Computed values

Crystal, Space group, Case, Method, Remark, Calculated VBM–CBM gap [eV], observed
h-boron nitride, -, -, HSE06, -, 5.48, "band gap = 6.4 eV (hexagonal, approximate)"
Mn2Ni4Au2N, I4/mmm, -, HSE06, not the ground state, 0.00, -
Ga5PAs2Sb2, I-4m2, -, HSEsol, -, 0.76, -
InGaSeTe, P6_3mc, "two-dimensional (2D) nanosheet, thickness of 3 layers", rVV10, -, 0.43, -
platinum digermanide (PtGe2), -, "(110) slab, ~11 Å thick, outermost Pt replaced by Ni", HSE06, -, 0.00, -
Ta2Ru, I4/mmm, -, HSE06, -, 0.00, -
Sn5CdSe6, C2/m, -, B1WC, -, 0.58, -
Pt3Sn, P63/mmc, "(0001) surface, 6.9 Å film", PBEsol, -, 0.00, -
lithium hydroxide (LiOH), Ama2, -, TPSS, -, 4.94, -
rubidium (Rb), I4/mmm, "(001) facet, 16.0 Å thick film", HSE06, -, 0.00, "bulk Rb (phase not stated): band gap = 0 eV (a metal, no gap)"
Tl2ZrBr6, R-3, "sheet, 2 layers", HSE06, -, 3.65, -
RhAl3S6, R-3, "(11-20) surface, 9.0 Å film", PBEsol, -, 0.51, -
Rh5Ge3, -, "(100) slab, ~14 Å thick, outermost Rh replaced by Au", optPBE-vdW, -, 0.00, -
Rb4CuAu3O8, Cm, -, SCAN0, -, 3.48, -
RbBaBr3, Pmmn, "(100) surface, 4.9 Å film", r2SCAN, -, 4.72, -
Ta2Nb3Fe, Cm, -, HSE06, -, 0.00, -